Calculated properties

1. HfSiO4-covered Si(001), O vacancy (charge 0; 5.7 Å into the amorphous HfSiO4 from the interface; nearest its centre are Si at 1.2 Å, Si at 1.3 Å and O at 2.2 Å) in a stack: PBEsol on HSE06 geometries (remark: atoms' shifts narrowly missed their lab check; one small model of the interface) initial-state O 1s binding-energy shift caused by the defect (one atom 2.6 Å from the defect's centre) -0.09 eV, initial-state O 1s binding-energy shift caused by the defect (one atom 2.7 Å from the defect's centre) 0.03 eV, initial-state Hf 4f binding-energy shift caused by the defect (one atom 3.3 Å from the defect's centre) -0.03 eV, initial-state O 1s binding-energy shift caused by the defect (one atom 3.4 Å from the defect's centre) -0.05 eV, initial-state Si 2p binding-energy shift caused by the defect (one atom 3.5 Å from the defect's centre) 0.00 eV, initial-state O 1s binding-energy shift caused by the defect (one atom 3.7 Å from the defect's centre) 0.09 eV
2. oxygen vacancy (V_O) in amorphous indium gallium magnesium oxide with In:Ga:Mg = 1:1:1, site average, E_F at the conduction-band edge, referenced to ½O2: DD-PBE0 (remark: a learned potential made the glass; not checked against measurements; at some sites another trap is over 1 eV lower) formation energy (charge 0) 3.77 eV
3. α-alumina in #167, O self-interstitial adjacent to a substitutional La impurity at the Al site (O_i–La_Al), charge -1, spin 1/2, about C1 symmetry, nucleus: O with 4 Al at 1.82 to 2.02 Å, 3.9 Å from the atom with the most spin: HSE06 (remark: this charge is never the stable one) net p spin on the atom (in its PAW sphere) 0.018 electrons
4. amorphous HfO2 surface with 6.7 nm⁻² OH, modified by OH→Cl replacement at 3.3 nm⁻², recoil ejection of Hf from the surface, kick along the outward normal to the Hf atom, which has 5 Hf-O and 2 Hf-Cl bonds to the surface and lies 3.39 Å below the highest atom, 1.19 nm² cell at 0 K, one trajectory after a recoil of 15.57 eV, the departing fragment being the kicked atoms with any ligands that hung on them, less any that have broken away: r2SCAN molecular dynamics (remark: may be off, as the trajectory didn't conserve energy well; a learned potential made the glass) greatest force pulling the departing fragment back 8.42 eV/Å, rise of the departing fragment at the greatest force 0.80 Å
5. wurtzite GaN in P63mc, Se on N's site, charge +1: r2SCAN + T-matrix (remark: not checked against measurements; the defect's scattering is probably a little low; a charged defect's resonance can depend on the cell's size) lowest resonant phonon-scattering frequency (sharp or broad, from the scattering phase shifts) 3.4 THz
6. a-In–Ga–Zn–O with cation ratio In:Ga:Zn = 10:1:1, In atom (with a share of the trapped electrons; neighbours O at 2.16, 2.22, 2.26 and 2.28 Å; nearest metal In at 2.87 Å; 1.91 Å from the defect) at an O vacancy with one H 2.3 Å away (charge -1; as H on metal; the missing O was bonded to 3 In; the metals nearest to the vacant site are In at 1.5 Å, In at 1.9 Å, In at 2.3 Å, In at 3.1 Å and In at 3.5 Å): r2SCAN (remark: not checked against measurements; a learned potential made the glass; it may ionize in a larger cell; metals trap two of the electrons, and in HSE06 such forms are almost never as stable as charge +1; without the cell's charged background, about 0.2 eV higher per unit of positive charge; with the core hole its sign may differ) initial-state In 1s binding-energy shift (relative to its element's mean in the defect-free film) 0.34 eV, initial-state In 1s binding-energy shift (relative to the same atom without the defect) 0.40 eV
7. dissociation of adsorbed N2H4 into adsorbed NH2NH and H on C6H6-precovered Mo(110) (1.1 C6H6 per nm²), surface cell area 1.75 nm²: r2SCAN+rVV10//rev-vdW-DF2 (remark: the same calculation in rev-vdW-DF2 missed its lab check on clean surfaces' barriers) activation barrier from the adsorbed reactant 0.45 eV, reverse activation barrier from the separately adsorbed products 1.95 eV
8. fluorinated bixbyite-type Y2O3(111) with 3.1 F atoms/nm² in bridge sites, Cl atom (bonded to 2 Y of the surface) of reacted SiMe3Cl (split into C3H9Si (on O) and Cl (on Y)), adsorbed at a surface density of 0.52 × 10¹⁴ per cm²: HSE06 ΔSCF on r2SCAN+rVV10 geometries (remark: its lab check passed, but had no case like this; other products may be lower) core-level Cl 2p3/2 binding energy (from the vacuum level of the adsorbate-free surface, calibrated to one measured line) 202.91 eV